DFT results

DFT-r2SCAN predicts that monoclinic HfZrTi$_2$O$_8$ (space group Pm) has an E$_f$ of -3.55 eV per atom.

SevenNet-0 (machine-learned potential) predicts that GeTi2O6 (space group C2) has an E$_f$ of -2.59 eV per atom.

DFT (LDA) predicts that rhombohedral Sc$_3$AlO$_6$ (space group R32) (remark: doubtful: it includes the strain energy of another functional's geometry) has an E$_f$ of -3.74 eV per atom.

r²SCAN+D3(BJ) predicts that TaPtSe4 (space group P2/m) has an E$_f$ of -0.56 eV per atom.

DFT-PBEsol predicts that hexagonal V$_4$ZnPbC$_2$ (space group P$\bar{6}$m2) (remark: doubtful: it includes the strain energy of another functional's geometry) has an E$_f$ of -0.28 eV per atom.

DFT-r2SCAN predicts that InC (space group Fm-3m) has an E$_f$ of 1.34 eV per atom.

vdW-DF-cx predicts that triclinic ordered NbAs$_{0.75}$P$_{0.25}$ (space group P1) (P1-ordered, unlike-pair fraction 50%) (remark: doubtful: it includes the strain energy of another functional's geometry) has an E$_f$ of -0.79 eV per atom.

DFT-r2SCAN predicts that rhombohedral InAlO$_3$ (space group R32) (remark: doubtful: it includes the strain energy of another functional's geometry) has an E$_f$ of -2.52 eV per atom.